Computed values

Randomly placed Si vacancies in Mo3Si (Pm-3n) (6.2 per 100 lattice sites, or 25% of the Si sites, atoms at rest, averaged over directions) was studied in PBEsol + Kubo-Greenwood (remark: not checked against measurements; the extrapolation to zero broadening is over 20% unsure), where its residual resistivity equals 45.0 μΩ cm and its residual resistivity per defect concentration equals 7.2 μΩ cm per % of sites.
Within HSE06 on r2SCAN geometries, an In atom (bonded to 6 O; 3.99 Å from the defect) at an O vacancy (charge +2; the missing O was bonded to 1 In, 1 Ga and 1 Zn; nearest metals Zn at 2.2 Å, In at 2.2 Å, Ga at 2.3 Å, Zn at 3.3 Å and In at 3.4 Å) in non-crystalline In–Ga–Zn oxide with [In]:[Ga]:[Zn] = 4:2:3 (remark: such values missed their lab check, which had only other elements; a learned potential made the glass) is found to have a quadrupole coupling C_Q of ¹¹⁵In of -110 MHz.
Within DD-PBE0 on HSE06 geometries, Si on Hf's site next to a vacancy of O in monoclinic HfO2 (P21/c) (charge +1, spin 1/2, on the O site with 3 Hf at a mean 2.08 Å, about C1 symmetry) (remark: this charge is never the stable one) is found to have a net spin on all the Hf atoms of 0.64 electrons, a net spin on all the O atoms of 0.35 electrons and a net spin on all the Si atoms of 0.01 electrons.
Within ωB97X-D3(BJ), gaseous Ge(OEt)2 (name: diethoxogermanium) is found to have a Hirshfeld charge on the Ge atom of 0.37 e, a least positive Hirshfeld charge on one ethoxo ligand of -0.19 e and a most positive Hirshfeld charge on one ethoxo ligand of -0.18 e.
Within ωB97M-V/SMD//B3LYP-D4, the transition state of the second step of aqueous silicon–nitrogen bond cleavage by HF in the silicon nitride model compound Si(NH₂)₃–NHSiF₃ (3 further explicit waters, etchant at 1 mol/L, associative path; at this point: 2 H transfers) is found to have a Si-N Wiberg bond order (bond to the leaving group) of 0.72, an intrinsic atomic orbital charge on the central Si of 1.80 e and an intrinsic atomic orbital charge on the leaving N of -1.22 e.
the reaction Cu(CF3C(O)CC(CF3)O)(vtms)* → Cu(vtms)* + CF3C(O)CC(CF3)O* on Al-terminated θ-CuAl2(001) (vtms: vinyltrimethylsilane, SiC5H12) was studied in optB88-vdW//rev-vdW-DF2 (remark: this method puts whole depositions too far uphill), where its reaction energy (each species adsorbed separately) equals -0.35 eV.
Within r2SCAN+rVV10, single Al atom on freestanding pristine monolayer PtS₂ in the 1T phase (at the transition state for crossing the sheet) is found to have a distance from the sheet's mid-plane of 2.52 Å, a Bader charge of Al of 1.45 e, a Hirshfeld moment of Al of 0.27 μB, a net spin moment of 1 μB, a shortest Al-S distance of 2.34 Å and a deformation energy of the sheet of 0.35 eV.
Within HISS, an yttrium substitutional on silicon (Y_Si) in β-Si₃N₄ (total spin moment of 1 μB in the -2 charge state and 0 μB in the -3 charge state, with a metastable structure in the -2 charge state) (remark: one charge is never the lowest (negative U); such values missed their lab check) is found to have an emission width at 0 K (hole capture at charge -3) of 0.62 eV.
Within rev-vdW-DF2, Ru(0001) slab with adsorbed cyclo[C(C(CH₂)(CH₃))CHCHC(CH₂)CHCH] is found to have a shortest bond from adsorbate C to surface Ru of 2.10 Å and a longest C-C bond length within the adsorbate of 1.51 Å.
Within DFT-HSE06, a Si dangling bond (three Si back bonds) near the interface of Hf₀.₅Zr₀.₅O₂/SiO₂/Si(001) (0.7 Å into the Si from interface 4, the lower (001) face of Si against SiO2, Fermi level at the VBM of Si, against H2 molecules) (remark: one site in one model; not checked against measurements) is found to have a formation energy from the H-passivated site (charge +1) of 1.12 eV, a formation energy from the H-passivated site (charge 0) of 1.04 eV and a formation energy from the H-passivated site (charge -1) of 1.82 eV.
the gas-phase reaction Se(NMe2)2 + NH3 → Se(NH2)(NMe2) + HNMe2 was studied in ωB97M-V, where its magnitude of the transition state's imaginary frequency equals 212 cm-1, its N-H distance in the transition state (breaking bond) equals 1.585 Å, its Se-N distance in the transition state (breaking bond) equals 1.960 Å, its N-H distance in the transition state (forming bond) equals 1.088 Å and its Se-N distance in the transition state (forming bond) equals 2.255 Å.
Within r2SCAN+rVV10, a 4-layer stack of InSe in AbbA BccB CaaC AbbA stacking (sites lettered from the bottom, anions in capitals, doped by two symmetric gates, carriers at 300 K, atoms held fixed) (remark: not checked against measurements) is found to have a share of the carriers on layer 3 from the bottom with 1×10¹³ holes per cm² of 0.34, a share of the carriers on layer 4 from the bottom with 1×10¹³ holes per cm² of 0.16, a share of the carriers on layer 1 from the bottom with 0.3×10¹³ holes per cm² of 0.15, a share of the carriers on layer 2 from the bottom with 0.3×10¹³ holes per cm² of 0.35, a share of the carriers on layer 3 from the bottom with 0.3×10¹³ holes per cm² of 0.35 and a share of the carriers on layer 4 from the bottom with 0.3×10¹³ holes per cm² of 0.15.
the aqueous cleavage of the Hf-O bond of Hf(OH)3-OHf(OH)3 (a cluster model of HfO2) by F⁻ (1 further explicit water, etchant at 1 mol/L, a path on which the metal first binds the new group) was studied in PBE0-D3(BJ)/SMD//B3LYP-D4 (remark: this method missed its lab check; includes the metal's uptake of water; the metal may hold too few waters; with so few waters the separated reactants lie too high, so the etchant seems too reactive; forms with a further bridge, which can be much lower, were left out), where its Gibbs energy of the product complex relative to the separated reactants (25 °C) equals -44.2 kJ/mol.
A niobium interstitial defect (Nbᵢ) in diamond cubic Si (charge +2, spin 3/2, about Td symmetry, nucleus: Si with 4 Si at 2.35 to 2.36 Å, 6.1 Å from the atom with the most spin, mean of 24 alike) was studied in r2SCAN on HSE06 geometries (remark: sensitive to the k-mesh), where its net spin on the atom (in its Voronoi cell) equals 0.009 electrons.
Within r2SCAN+rVV10 on rescaled rev-vdW-DF2 geometries, Ga in place of one Si atom in the top plane of the Ru/Si-terminated CsCl-type RuSi(110) surface (remark: the same calculation in rev-vdW-DF2 missed its lab check on pure metals) is found to have a substitution energy (Ga taken from gaseous GaH3 minus 3/2 H2, Si returned to solid Si) of -1.61 eV and a segregation energy (from the like site 4.2 Å deep, negative if this site is favored) of -0.44 eV.
Within rev-vdW-DF2, atomic F on N-precovered Rh(111) (6.0 N/nm²) (slab cell with a surface area of 1.01 nm²) (remark: the layer has a lower arrangement that the search missed) is found to have a shortest bond from adsorbate F to surface Rh of 1.94 Å.
zirconium-doped wurtzite AlN (6.25% of the cation sites) with 2.08% compensating cation vacancies (single-domain (0001) epitaxial film, -2% biaxial strain, alloy modeled by one Al₄₄Zr₃N₄₈ SQS) was studied in DFT-PBEsol (remark: not checked against measurements), where its piezoelectric constant e33 equals 2.17 C/m², its piezoelectric constant e31 equals -0.81 C/m², its piezoelectric constant e15 equals -0.46 C/m² and its piezoelectric constant e31,f of a clamped film equals -1.59 C/m².
Within one-shot HSE06 on r2SCAN+rVV10 orbitals and geometries, a substrate-free film of 5 cation planes cut parallel to (100) from a halite-type ZnO crystal (Fm-3m) (zero adsorbate coverage) (remark: not checked against measurements; the k-mesh can miss a band edge) is found to have an electron affinity (from the bulk band edge, mean of both faces) of 3.52 eV.
gaseous GaMe(NiPr2)⁻ (anion of: (diisopropylamido)(methyl)gallium) was studied in ωB97M-V//ωB97X-D3(BJ), where its ground-state spin multiplicity equals 1.
Within r2SCAN with HSE06 band edges, a boron interstitial defect (Bᵢ) in indium aluminum nitride (InAl₇N₈) (Cm, no. 8) (chemically ordered alloy) (remark: a lower state may be missing; the host's gap may be too narrow) is found to have a transition level above valence band (+2/+1) of 2.93 eV, a transition level below conduction band (+2/+1) of 1.60 eV, a transition level above valence band (+1/0) of 3.75 eV, a transition level below conduction band (+1/0) of 0.78 eV, a transition level above valence band (0/-1) of 4.23 eV and a transition level below conduction band (0/-1) of 0.30 eV.
Randomly distributed substitutional Si on Ti sites in Ti (P6₃/mmc, no. 194) (c = 3.1/100 per lattice site, no phonons, direction-averaged) was studied in r2SCAN + Kubo-Greenwood on PBEsol geometries (remark: not checked against measurements), where its residual resistivity equals 66.7 μΩ cm and its residual resistivity per defect concentration equals 21 μΩ cm per % of sites.
Within RPA+rSE@PBEsol//r2SCAN+rVV10, amorphous Al₂O₃ bearing 7.2 OH per nm², with adsorbed MoOCl₄ (molecularly adsorbed at 0.90 per nm²) (remark: not checked against measurements; one small patch, and a learned potential made the glass; the surface is metastable, as it has a lower form) is found to have an adsorption energy (negative if bound) of -1.69 eV.
pseudomorphic Cu/Mo(110) was studied in r2SCAN+rVV10 (remark: this method missed its lab check on wetting), where its energy per atom to add monolayer 1 from the unstrained bulk metal (negative if it wets) equals -0.17 eV, its energy per atom to add monolayer 2 from the unstrained bulk metal equals 0.13 eV, its energy per atom to add monolayer 3 from the unstrained bulk metal equals 0.20 eV, its change in surface energy from the first monolayer, against the bulk metal equals -0.39 J/m², its binding energy per atom of the first monolayer against free atoms (positive if bound) equals 4.31 eV and its energy per atom to bury the first monolayer under the substrate's top layer equals 1.12 eV.
Within vdW-DF2, W(CO)₆ on p(2×1)-O/Mo(110), 0.5 ML O in threefold hollows (molecularly adsorbed at 0.89 per nm²) (remark: not checked against measurements; at best metastable, as a reacted form is lower in r2SCAN+rVV10) is found to have an adsorption energy (negative if bound) of 0.28 eV.